Computed values

Formula & Symmetry & System & Functional & Remark & Result & measured \\
\hline
MgZrGa$_2$ & P4/mmm & - & HSE06 & - & density of states within about 0.2 eV of the Fermi level 0.258 states/eV per atom; mean Fermi velocity 8.101 10⁵ m/s & - \\
MgMnSi & P4/nmm & - & rVV10 & not the ground state & density of states within about 0.2 eV of the Fermi level 0.554 states/eV per atom; spin polarisation near the Fermi level -7.65 %; shear modulus (Hill average) 53.42 GPa; Young's modulus (Hill average) 135.0 GPa; elastic constant C11 153.1 GPa; elastic constant C12 81.45 GPa & - \\
Ba2SrIn & P4/mmm & - & rev-vdW-DF2 & - & density of states within about 0.2 eV of the Fermi level 0.997 states/eV per atom; mean Fermi velocity 2.683 10⁵ m/s; shear modulus (Hill average) 9.05 GPa; Young's modulus (Hill average) 22.34 GPa; elastic constant C11 26.61 GPa; elastic constant C12 7.86 GPa & - \\
Eu$_2$PdCuP$_2$ & P$\bar{6}$m2 & - & PBEsol & - & density of states within about 0.2 eV of the Fermi level 2.321 states/eV per atom; spin polarisation near the Fermi level 95.55 %; shear modulus (Hill average) 49.67 GPa; Young's modulus (Hill average) 126.0 GPa; elastic constant C11 188.3 GPa; elastic constant C12 76.22 GPa & - \\
Nb$_2$N & P4$_2$/mnm & - & SCAN & - & density of states within about 0.2 eV of the Fermi level 0.690 states/eV per atom & - \\
LuIr & P63/mmc & - & HSE06 & - & density of states within about 0.2 eV of the Fermi level 0.501 states/eV per atom; mean Fermi velocity 3.612 10⁵ m/s & - \\
L12 Fe3Pt & Pm-3m & - & r2SCAN+rVV10 & - & density of states within about 0.2 eV of the Fermi level 0.942 states/eV per atom; mean Fermi velocity 3.134 10⁵ m/s; spin polarisation near the Fermi level -78.34 %; largest spin moment on one atom 3.076 μB & ordered moment 2.7 μB (ordered fcc, for Fe) \\
SrAu$_2$Ge$_2$ & I4/mmm & - & rev-vdW-DF2 & - & density of states within about 0.2 eV of the Fermi level 0.490 states/eV per atom & - \\
Cu3Au-type VPt$_3$ & - & +2% uniaxial deformation along [111] & vdW-DF-cx & - & density of states within about 0.2 eV of the Fermi level 1.104 states/eV per atom; spin polarisation near the Fermi level 74.15 %; largest spin moment on one atom 1.402 μB; energy relative to the unstrained cell 6.613 meV/atom; uniaxial stress, positive in tension 7.231 GPa & unstrained VPt3 (phase not stated): ordered moment 1 μB (for V, 1.7 K, atomically ordered) \\
TiPdIn & P6$_3$/mmc & using the TiPdAl cell parameters & SCAN+rVV10 & - & density of states within about 0.2 eV of the Fermi level 0.598 states/eV per atom & - \\
Ca$_2$ScO$_3$ & Immm & - & optB86b-vdW & - & density of states within about 0.2 eV of the Fermi level 0.280 states/eV per atom & - \\
KInSe & Cmcm & using the KAuSe cell parameters & HSE12s & - & density of states within about 0.2 eV of the Fermi level 0.110 states/eV per atom & - \\
L12 Pt3Ni & Pm-3m & +6.75% shear strain between [110] and [001] & r2SCAN+SOC & - & density of states within about 0.2 eV of the Fermi level 1.082 states/eV per atom; largest spin moment on one atom 0.985 μB; largest orbital moment on one atom, in size 0.053 μB & - \\
Ti$_3$VAl$_2$C$_2$ & P3m1 & - & HSE12 & doubtful: the average over energy may be far from the value at the Fermi level itself, and can even change the other way & density of states within about 0.2 eV of the Fermi level 0.202 states/eV per atom & - \\
Zr$_3$CuPd$_2$Al$_3$ & P$\bar{6}$2m & - & optB88-vdW & - & density of states within about 0.2 eV of the Fermi level 0.550 states/eV per atom & - \\
Rh3Zn & Pm-3m & - & LDA & - & density of states within about 0.2 eV of the Fermi level 1.126 states/eV per atom; mean Fermi velocity 3.348 10⁵ m/s & - \\